When Hg$_{4}$ZnSe$_{5}$ [#119] is calculated with r²SCAN, the computed band gap is 0.00 eV.
When ReO3-type WO$_{3}$ ((001) plane strained biaxially by +1.5%, remaining dimensions unchanged) is calculated with rSCAN, the computed smallest direct gap is 1.569 eV. In the lab, unstrained WO3 (P21/c) shows a smallest direct gap of 3.5 eV (direct optical gap, photoelectrochemical).
When Ga3AlO6 [Cm] is calculated with GGA-PBE, the shortest distance from Ga to its first shell of neighbours is 1.855 Å and the longest distance from Ga to its first shell of neighbours is 2.097 Å.
When Pb$_{2}$GeSn [#115] is calculated with vdW-DF-cx, the energy of formation is 0.26 eV per atom.
When HfSiO$_{4}$ [#65] is calculated with GGA-PBE, the lowest optical phonon at the zone centre (negative if imaginary) is 152.1 cm⁻¹, the mean electronic relative permittivity is 4.292 and the long-wavelength refractive index (mean over directions) is 2.072. Measurements on HfSiO4 (phase not stated) find an electronic permittivity of 3.8.
When BiBr [#12] is calculated with r²SCAN+D4, the hole mass (harmonic mean over directions) is 0.468 m_e.
We ran HSEsol on SrTiO3 [P4mm] and found that its computed band gap is 3.26 eV. Experiment gives SrTiO3 (Pm-3m) a band gap of 3.2 eV (298 K).
We ran PET-OMat-S (machine-learned potential) on In [I41/amd] (remark: without LO-TO splitting) and found that its top optical phonon is 106 cm⁻¹.